{"formula": "Pb5ZrTi4O15", "sg": "No. 35", "case": "point defect Zr_Ti, site 4e at 0 0.3 0.45, in the growth that favours it most", "xc": "r2SCAN with HSE06 band edges", "defect formation energy at mid-gap [eV]": 0.16}
{"formula": "NaCl-type SrS", "case": "point defect P_S, in the growth that favours it most", "xc": "r2SCAN+rVV10 with HSE06 band edges", "defect formation energy at mid-gap [eV]": 1.06}
{"formula": "CuAlBr4", "sg": "P-42c", "case": "interstitial Br, in equilibrium with the phases into which the crystal would decompose", "xc": "r2SCAN+rVV10 with HSE06 band edges", "defect formation energy at mid-gap [eV]": 1.56}
{"formula": "Ga4SiO8", "sg": "No. 12", "case": "point defect Si_Ga, site 4i at 0.46 0 0.28, in the growth that favours it most", "xc": "r2SCAN with HSE06 band edges", "defect formation energy at mid-gap [eV]": -0.79}